formula  system  functional  remark  result
the reaction RuH(PF2)2(PF3)* → RuH(PF2)2* + PF3* on Ru(0001)  -  optB88-vdW//rev-vdW-DF2  the same calculation in rev-vdW-DF2 missed its lab check; only an estimate, as no saddle converged  energy barrier for the surface reaction from the adsorbed initial state 1.25 eV
loss of one H atom from adsorbed CH3C(CH3)NH to the W(110) surface, leaving CH3C(CH3)N* and H*  -  r2SCAN+rVV10//rev-vdW-DF2  the same calculation in rev-vdW-DF2 missed its lab check  energy barrier for the surface reaction from the adsorbed initial state 0.63 eV; ETS relative to the gas-phase reactant -1.90 eV
reaction Ti(CH3CH(CH3)O)2(NH)* → Ti(CH3CH(CH3)O)2* + NH* on N/Ti-terminated TiN(100)  -  r2SCAN+rVV10//rev-vdW-DF2  the same calculation in rev-vdW-DF2 missed its lab check  energy barrier for the surface reaction from the adsorbed initial state 2.37 eV
TaF3(ads) → TaF2(ads) + F(ads) on Al-terminated Al3Ta(110)  -  RPBE//rev-vdW-DF2  -  energy barrier for the surface reaction from the adsorbed initial state 0.27 eV; ETS relative to the gas-phase reactant -2.11 eV
loss of one H atom from adsorbed PH3 to the Ir(111) surface, leaving PH2* and H*  -  optB88-vdW//rev-vdW-DF2  the same calculation in rev-vdW-DF2 missed its lab check; the saddle is mainly another motion than the bond's breaking  energy barrier for the surface reaction from the adsorbed initial state 0.35 eV; ETS relative to the gas-phase reactant -1.53 eV
the reaction CHCHC* → CHC* + CH* on Si-terminated PtSi(011) (axes b < a < c)  -  optB88-vdW//rev-vdW-DF2  the same calculation in rev-vdW-DF2 missed its lab check  energy barrier for the surface reaction from the adsorbed initial state 2.01 eV
the reaction C2H5* → CH3CH* + H* on Rh(111)  -  rev-vdW-DF2  this method missed its lab check  energy barrier for the surface reaction from the adsorbed initial state 0.30 eV
reaction CHNH2* → NH2* + CH* on Si/Ti-terminated C54-TiSi2(131) (axes a < b < c)  -  optB88-vdW//rev-vdW-DF2  the same calculation in rev-vdW-DF2 missed its lab check  energy barrier for the surface reaction from the adsorbed initial state 0.72 eV
loss of one H atom from adsorbed (CH3)3CN to the Mo(321) surface, leaving CH3C(CH2)(CH3)N* and H*  -  optB88-vdW//rev-vdW-DF2  the same calculation in rev-vdW-DF2 missed its lab check  energy barrier for the surface reaction from the adsorbed initial state 0.88 eV
TiF4(ads) → TiF3(ads) + F(ads) on Al-terminated Al3Ti(110)  -  r2SCAN+rVV10//rev-vdW-DF2  the same calculation in rev-vdW-DF2 missed its lab check  energy barrier for the surface reaction from the adsorbed initial state 1.17 eV; ETS relative to the gas-phase reactant -1.52 eV
cyclo[CH2CH2CH2CH2CH]* + * → cyclo[CH2CH2CH2CHCH]* + H* over Co(0001)  -  RPBE//rev-vdW-DF2  -  energy barrier for the surface reaction from the adsorbed initial state 0.22 eV
Si3H8(ads) → SiH3SiH2SiH2(ads) + H(ads) on Si-terminated NbSi2(10-12)  -  optB88-vdW//rev-vdW-DF2  the same calculation in rev-vdW-DF2 missed its lab check; it probably has a faster way to split  energy barrier for the surface reaction from the adsorbed initial state 0.05 eV; ETS relative to the gas-phase reactant -1.07 eV
elementary step SiH3N(C(CH3)(NCH3))(CH3)* → SiH3* + Me-amd* on the (111) surface of copper  Me-amd: N,N'-dimethylacetamidinate  rev-vdW-DF2  this method missed its lab check; it probably has a faster way to split  energy barrier for the surface reaction from the adsorbed initial state 0.42 eV; ETS relative to the gas-phase reactant -0.47 eV
surface reaction Al(N(CH3)2)2(ads) → Al(N(CH3)2)(ads) + N(CH3)2(ads) on NiAl(110) with Al/Ni termination  -  RPBE//rev-vdW-DF2  -  energy barrier for the surface reaction from the adsorbed initial state 0.93 eV
SiFI3(ads) → SiFI2(ads) + I(ads) on Si-terminated CoSi2(111)  -  rev-vdW-DF2  this method missed its lab check  energy barrier for the surface reaction from the adsorbed initial state 0.56 eV; ETS relative to the gas-phase reactant -0.10 eV
reaction Zr(N(CH3)2)* → Zr* + N(CH3)2* on Si-terminated ZrSi2(021) (axes c < a < b)  -  RPBE//rev-vdW-DF2  the barrier may be too low, as DFT didn't follow the whole path  energy barrier for the surface reaction from the adsorbed initial state 1.73 eV